DFT results

compound  symmetry  case  theory  remark  result
Pb2SnNb3O9  Cmmm  +2.25% shear strain between [100] and [001]  r²SCAN  -  mean density of states in a window of roughly ±0.4 eV centred on E_F 0.362 states/eV per atom; E(ε) − E(0) 0.373 meV per atom; τ 0.453 GPa
C4H10N2S4  P2_1/c, no. 14  -  rVV10  -  electron band mass 1.41 m_0
CuMgRbTe2  I-4m2, no. 119  -  HSE  -  cell volume per atom 30.5 A^3/atom
Pt5NiPd4  P4/mmm  -  PET-OMat-S (machine-learned potential)  -  heat of formation -0.06 eV atom⁻¹
WTi3O8  Immm  +2.4% biaxial strain in the (001) plane, other dimensions held  r²SCAN  -  spin polarization around the Fermi energy 66.60 %; maximum site-projected spin moment 0.993 μB; E(ε) − E(0) 22.14 meV per atom; average in-plane stress (σ_xx + σ_yy)/2 (tensile > 0) 13.40 GPa
BaSbH  P1, no. 1  (010) biaxial strain, ε = +3%  SevenNet-0 (machine-learned potential)  -  cell volume per atom 30.4 A^3/atom
C6H8N2O3  C2/c, no. 15  at 1.5 GPa  rVV10  doubtful  electron band mass 3.51 m_0
PtV5  C2/m, no. 12  -  PET-OMat-S (machine-learned potential)  -  Voigt–Reuss–Hill shear modulus 68.10 GPa; Hill-averaged Young's modulus 183.4 GPa; Voigt-Reuss-Hill Poisson ratio ν_VRH 0.347; v_L (polycrystal) 5.644 km/s; S-wave velocity of the polycrystalline material 2.735 km/s; Debye temperature derived from elastic moduli 382.7 K
BaTaCoO6  P312  on the lattice of BaTaRhO6  PBEsol+DMFT  -  largest screened d-shell local moment in the paramagnetic phase 1.960 μB; max. instantaneous d moment 2.325 μB
Ni2GeSi  P4/nmm  +3% biaxial strain in the (001) plane  GGA-PBEsol  doubtful  E(ε) − E(0) 17.28 meV per atom
PtRaCl6  R-3m, no. 166  +1.5% equibiaxial strain in (0001), other strain components zero  MN12-SX  -  calculated smallest direct gap 3.352 eV; median photon energy hν for optical transitions 9.418 eV
GaCrCo2O6  R3, no. 146  -  GGA-PBEsol  -  median photon energy hν for optical transitions 1.323 eV